Computed values

PBEsol predicts that monoclinic BaSr3Au4Sn2 (C2, #5) has a formation energy per atom of -0.74 eV atom⁻¹. MS-B86bl predicts that trigonal ZrTi3C2S2 (P3m1, #156) has an electronic density of states near the Fermi level (within about 0.2 eV) of 0.234 states/eV per atom. N12 gives monoclinic YSc4In2N7 (C2/m, #12) a formation energy per atom of -1.08 eV atom⁻¹. r²SCAN+SOC predicts that Hf substituting for Sc (8-fold site) in Sc4Pt2PdAg (R-3m) (1 in 16) (remark: doubtful: it includes the strain energy of another functional's geometry) has a ΔE_sub of 0.60 eV. PET-OMat-S (machine-learned potential) predicts that a neutral copper vacancy (VCu) in orthorhombic IrCuZn6 (Pmm2, #25) (32-atom simulation cell, with respect to the elemental phases) has a defect formation energy of 0.51 eV. HSE06 gives a tin-for-aluminum substitution (SnAl) (site 4 of 6) in rhombohedral GaAl3As4 (R3m, #160) (1 out of 18) a calculated maximum gap around the Fermi energy of 1.456 eV, a calculated highest occupied to lowest unoccupied eigenvalue gap of 0.000 eV and a largest on-site spin moment of 0.113 Bohr magnetons. Measurements on undoped Ga0.25Al0.75As (alloy, F-43m) find a band gap of 2.0 eV (300 K, indirect, Schottky barrier photoresponse). HSE06 predicts that the (010) orthorhombic KNaC2 surface (Pnma, #62) (10.9 Å thick layer) has a surface energy of 0.42 J/m². PBEsol predicts that the (11-20) rhombohedral MgCd4S2Te3 surface (R3m, #160) (4.4 Å thick layer) has an IP of 5.71 eV.